DFT results

A neutral Ir vacancy (VIr) in IrCa2Si (R3m) (28-atom supercell) was studied in HISS, where its electronic density of states near the Fermi level (within about 0.4 eV) equals 0.576 states/eV per atom.
Within LDA, Ni3IrSc2 (R-3m) is found to have an electronic density of states near the Fermi level (within about 0.4 eV) of 0.890 states/eV per atom.
La at the Sr position (LaSr) in Ti4SrO8 (R-3m) (1 of 4 replaced) was studied in r2SCAN+SOC, where its electronic density of states near the Fermi level (within about 0.4 eV) equals 0.553 states/eV per atom.
GeSb3Se6 (P1) was studied in HSEsol, where its electronic density of states near the Fermi level (within about 0.4 eV) equals 0.266 states/eV per atom.